CdCr2VO6 (No. 146) (+3% axial strain along [11-20] at fixed cross-section) was studied in HSEsol, where its theoretical VBM–CBM gap equals 2.25 eV.
Within HSEsol, V4WC4P (R-3m) is found to have a theoretical VBM–CBM gap of 0.00 eV.
BaSrAgBi (No. 216) ((111) in-plane biaxial strain of +1%) was studied in hybrid DFT (HSE06), where its cell volume per atom equals 35.8 Å3/atom.
C2HgN2Te2 (C2/m) was studied in HSE06+D3, where its cell volume per atom equals 27.0 Å3/atom.
RbTlSc2S4 (No. 187) was studied in DFT (LDA), where its formation enthalpy equals -1.69 eV per atom.
LaCoPbN (No. 129) was studied in DFT (r2SCAN), where its total magnetic moment per atom equals 0.36 μ_B/atom.
Ni8B3C (P422) (+2.4% biaxial strain in the (110) plane) was studied in MS-B86bl, where its N(E) within ~0.4 eV of E_F equals 0.617 states/eV per atom.
Within DFT (r2SCAN), ZrTaW (No. 74) is found to have a density of 13.05 g/cm^3, a mean NN distance of 2.864 Å, an a-axis length of 5.363 Å, a b of 5.604 Å, a unit cell dimension c of 7.722 Å and a mean Ta-site bond distance (CN = 6) of 2.758 Å.